Computed values

crystal	space group	case	functional	remark	result
monoclinic AgInS$_{4}$Zn$_{2}$	Pc, No. 7	-	HSE06	-	total magnetic moment per atom 0.00 Bohr magnetons per atom
rhombohedral CaO$_{6}$PbScTa	R3, No. 146	-	r²SCAN	-	crystal density 7.27 g/cc; energy above the lowest-energy combination of other phases 27 meV atom⁻¹; cohesion energy 6.42 eV atom⁻¹
orthorhombic K$_{2}$W$_{2}$O$_{7}$ (potassium ditungstate)	Cmce, No. 64	-	G0W0 with spin-orbit coupling	-	calculated band gap E$_{g}$ 6.20 eV
TiCoRh2	P4/mmm	(111) surface	r²SCAN	-	surface energy σ 2.31 J m⁻²
triclinic AlCa$_{7}$O$_{48}$Sr$_{16}$TaW$_{7}$	P1, No. 1	-	r2SCANh	-	atomic volume 13.5 Å^3/atom
Bi8In3IrTa3SbO28	P1	(01-1) surface	r²SCAN	may be polar	surface energy σ 0.92 J m⁻²
RuCd7As16	I222	-	r2SCAN+rVV10	-	bulk modulus 49 GPa
orthorhombic AlC$_{2}$NSi$_{2}$	Cmc2$_{1}$, No. 36	-	r²SCAN	-	formation energy per atom -0.70 eV atom⁻¹